DFT results

gallium arsenide (GaAs), N_As–H_i center, charge 0, spin 1/2, about C3v symmetry, nucleus: As with 4 Ga at 2.45 to 2.48 Å, 8.4 Å from the atom with the most spin, mean of 6 alike; DD-PBE0 on HSE06 geometries; arsenic-75 quadrupolar coupling constant C_Q 11.0 MHz; ∫(ρ↑ − ρ↓) dV over the atom's Voronoi cell 0.001 electrons